Simulation summary

[DFT-HSE06] K(H2SeO3)(HSeO3) in P21/c: calculated least direct gap = 6.00 eV, calculated band gap with spin-orbit coupling = 5.94 eV; vs measured: K(H2SeO3)(HSeO3) (Pbcn): optical gap 4.9 eV (single crystal, 298 K, approximate value, optical absorption edge)
[DFT-HSE06] rubidium lithium telluride (RbLi3Te2) in C2/m, no. 12: calculated least direct gap = 3.29 eV, calculated band gap with spin-orbit coupling = 3.02 eV, calculated least direct gap with spin-orbit coupling = 3.10 eV
[DFT-HSE06] KC2N3 in P2_1/c, no. 14: calculated least direct gap = 5.09 eV, calculated band gap with spin-orbit coupling = 5.01 eV
[DFT-HSE06] fluorite-type RaF2: calculated least direct gap = 8.08 eV, calculated band gap with spin-orbit coupling = 7.60 eV, calculated least direct gap with spin-orbit coupling = 7.94 eV
[DFT-HSE06] manganese molybdenum sulfide (MnMoS4) in Cmm2, no. 35: calculated least direct gap = 0.72 eV
[DFT-HSE06] potassium silver plutonium sulfide (KAgPuS3) in Cmcm, no. 63: calculated least direct gap = 1.54 eV
[r2SCAN+rVV10] C8H10BaN2O7 in C2/c, no. 15: calculated least direct gap = 4.49 eV
[DFT-HSE06] cubic double perovskite Ba2GdNbO6: calculated least direct gap = 4.43 eV